Crystal, Space group, Case, Functional, Remark, Result
baddeleyite-type HfO2, -, "Si(O), Wyckoff position 4e, coordinated by 3 Hf and 1 O at an average distance of 2.19 Å", HSE06 hybrid DFT, an unsure finite-size correction; the host's gap may be too narrow, (4+/6+) defect level above the top of the valence band 2.64 eV; (4+/6+) defect level below the bottom of the conduction band 3.04 eV
NO adsorbate layer on the Si termination of HfSi(210) (axis convention b < c < a), -, lateral cell area: 1.07 nm², rev-vdW-DF2, not checked against measurements; at best metastable in rev-vdW-DF2; lies above a mixture of thinner and denser layers in rev-vdW-DF2, "E_ads per adsorbate at 6.5 nm⁻² (average, negative = bound) -2.74 eV"
"initially clean, siloxane-terminated α-quartz SiO2(0001) surface after adsorption of 7.0 HF molecules per nm²", -, "removal of one surface atom as SiF4(g), A = 1.44 nm² per surface cell", HSE06//r2SCAN+rVV10, "not checked against measurements; a rebuilt layer, which a real surface needn't reach; an upper bound", "lowest removal energy found among the sites, with any ligands supplied by the surface 1.74 eV"
zinc-blende InAs, -, B(i), r2SCAN+rVV10 with HSE06 band edges + a hydrogenic model with r2SCAN's band mass, "a lower state may be missing; spin-orbit coupling matters here, and is left out; this method missed its lab check", (0/1+) defect level above the top of the valence band 0.42 eV; (0/1+) defect level below the bottom of the conduction band 0.00 eV
otherwise Cl-passivated Si(001)-(2 × 1) surface, -, "reaction Ge2H6(g) → Ge2H5* + H* (dissociative adsorption) at the two atoms of one dimer (bare Si and bare Si), lateral cell size 2.36 nm²", transition-state theory on rev-vdW-DF2//r2SCAN+rVV10, r2SCAN+rVV10 missed its lab check on barriers, "base-10 logarithm of the forward reaction rate (s⁻¹ per vacant site) for the gaseous reactant at 1 Torr and 600 °C 4.2; base-10 logarithm of the forward reaction rate (s⁻¹ per vacant site) for the gaseous reactant at 1 Torr and 800 °C 3.8; base-10 logarithm of the forward reaction rate (s⁻¹ per vacant site) for the gaseous reactant at 1 Torr and 1000 °C 3.6; log10 surface reaction rate constant (s⁻¹, from the adsorbed state, 400 °C) 10.8; log10 surface reaction rate constant (s⁻¹, from the adsorbed state, 600 °C) 11.2; log10 surface reaction rate constant (s⁻¹, from the adsorbed state, 800 °C) 11.5"
MoOCl3(ads) → MoOCl2(ads) + Cl(ads) on tetragonal MoSi2(110) (Mo/Si termination), -, -, harmonic transition-state theory on optB88-vdW//rev-vdW-DF2, the same calculation in rev-vdW-DF2 missed its lab check on barriers, "log10 of the rate constant of the forward reaction in s⁻¹ at 200 °C 9.5; log10 of the rate constant of the forward reaction in s⁻¹ at 300 °C 10.1; log10 of the rate constant of the forward reaction in s⁻¹ at 400 °C 10.5; log10 of the reverse rate constant in s⁻¹ at 300 °C, per site at unit coverages 10.2; log10 of the reaction probability per incident gas molecule at 300 °C 0.0"
gas-phase ion-pair dissociation e⁻ + TeS2 → TeS⁺ + S⁻ + e⁻, -, -, ωB97M-V//ωB97X-D3(BJ), not checked against measurements, thermodynamic threshold energy at 0 K 8.99 eV
tetragonal YC2, I4/mmm, r2SCAN structure, LAK + Boltzmann transport with a constant mean free path, not checked against measurements, "[ρ(B) − ρ(0)]/ρ(0) (orbital, B ⊥ J, mean of three axes, Bλ = 100 T nm) 0.87 %; [ρ(B) − ρ(0)]/ρ(0) (orbital, B ⊥ J, mean of three axes, Bλ = 1000 T nm) 15 %; orbital Δρ∥/ρ0 averaged over three axes at Bℓ = 100 T·nm 0.15 %; orbital Δρ∥/ρ0 averaged over three axes at Bℓ = 1000 T·nm 3.5 %"
gaseous Mo(NtBu)(NMe2)2, -, name: (tert-butylimido)bis(dimethylamido)molybdenum, B2GP-PLYP-D3(BJ)//ωB97X-D3(BJ), not checked against measurements; a ground state's spin is unsure, vertical ionisation energy (VIE) 5.50 eV; adiabatic ionization energy (AIE) 5.48 eV; EA (adiabatic) 0.40 eV
first intermediate in the aqueous oxidation of the Si-Sn bond of SiF3-SnH3 (a cluster model of SiGeSn) by HO2⁻, -, "3 further explicit waters, etchant at 1 mol/L, multistep oxidation; at this point: adduct", B3LYP-D4/C-PCM, -, length of the Si–Sn bond to the leaving group 2.584 Å; Si–O distance to the incoming group 1.667 Å; new bond–leaving group bond angle 125 deg
gas-phase dissociative electron attachment e⁻ + GeMeBr2 → GeMeBr⁻ + Br, -, -, PBE0-D3(BJ)//ωB97X-D3(BJ), not checked against measurements, thermodynamic threshold energy at 0 K 1.04 eV
sapphire (Al2O3), -, "Cl(O)–V(Al) complex, charge +1, spin 1/2, about C1 symmetry, nucleus: O with 3 Al at 1.88 to 1.92 Å, with the most spin", r2SCAN on HSE06 geometries, the ground state is unsure; in a test radical the isotropic part was over 25% off the all-electron value, isotropic hyperfine parameter a for ¹⁷O -100 MHz; anisotropic part b of the ¹⁷O hyperfine interaction (A∥ = a_iso + 2b) -96.0 MHz
an isolated pair of neutral S and Br atoms, -, "lowest electronic state found, head-on collision, by centre-of-mass energy", scalar-relativistic PBE0, not checked against measurements, turning-point distance for a collision energy of 1000 eV 0.519 Å; turning-point distance for a collision energy of 3000 eV 0.3429 Å
bond-breaking step that turns adsorbed NHNH into adsorbed NHN plus hydrogen adatom on N/Ti-terminated TiN(100), -, -, r2SCAN+rVV10//rev-vdW-DF2, the same calculation in rev-vdW-DF2 missed its lab check, Ea from the adsorbed reactant 1.52 eV; apparent activation energy relative to the gas-phase reactant -0.79 eV
monoclinic ZrO2, -, "Re(Zr), spin-polarized, total moment 0 μB at charge state +3 and 1 μB at charge state +2", DD-r2SCAN, such values missed their lab check, photoluminescence linewidth at 0 K for recombination of a conduction-band electron with the defect in charge state +3 0.56 eV
the gas-phase dissociative ionization e⁻ + GeH3I → GeH3 + I⁺ + 2 e⁻, -, -, ωB97M-V//ωB97X-D3(BJ), not checked against measurements, thermodynamic threshold energy at 0 K 13.07 eV